DFT results

B2 ScRu(110) surface, 9.1 Å thick / DFT (PBE) / surface energy 1.9 J/m2
TiNbO4 (Cmmm), (100) surface, 13.1 Å film / DFT (LDA) / surface energy 1.0 J/m2
BeNi(110) surface (Pm-3m), 5.5 Å thick / DFT (PBEsol) / surface energy 2.6 J/m2
Cd3ZnS2Se2 (Cm), (010) surface, 10.4 Å film / DFT (LDA) (remark: doubtful: it includes the strain energy of another functional's geometry) / surface energy 0.4 J/m2
NiMg (Pm-3m), (110) surface, 10.6 Å film / DFT (PBEsol) / surface energy 1.4 J/m2
tetrataenite (FeNi), (110) face, 3.5 Å thick / DFT (PBEsol) / surface energy 2.7 J/m2
CoPd (R-3m), (10-10) surface, 5.3 Å film / DFT (PBEsol) / surface energy 2.1 J/m2
Ag3Pd(111) surface (Pm-3m), 11.8 Å thick / RPBE (remark: doubtful: it includes the strain energy of another functional's geometry) / surface energy 0.8 J/m2
PtInGa (F-43m), (110) surface, 10.9 Å film / DFT (PBEsol) / surface energy 1.0 J/m2
ordered Zr0.5Ti0.5N(10-10) surface (R-3m), 4.5 Å thick / DFT (PBE) / surface energy 2.5 J/m2
titanium dioxide(B) (C2/m), (100) face, 5.8 Å thick / SCAN (remark: doubtful: it includes the strain energy of another functional's geometry) / surface energy 0.6 J/m2; vs experimental value: TiO2 (rutile, P42/mnm): mean surface energy = 2.2 J/m² (calorimetry)
Al2O3 (R-3), (11-20) surface, 7.2 Å film / SevenNet-l3i5 (machine-learned potential) / surface energy 1.6 J/m2; vs experimental value: Al2O3 (phase not stated): mean surface energy = 0.905 J/m² (face)
BaPb3(0001) surface (R-3m), 22.9 Å thick / PET-OMAD-S (machine-learned potential) / surface energy 0.3 J/m2
Ta2O5 (Cmmm), (010) surface, 13.0 Å film / DFT (PBE) (remark: doubtful: it includes the strain energy of another functional's geometry) / surface energy 0.6 J/m2
6H-zinc sulfide(10-10) surface, 10.9 Å thick / DFT (PBEsol) / surface energy 0.9 J/m2
Cd2ZnTe3(100) surface (Imm2), 4.5 Å thick / DFT (PBEsol) / surface energy 0.2 J/m2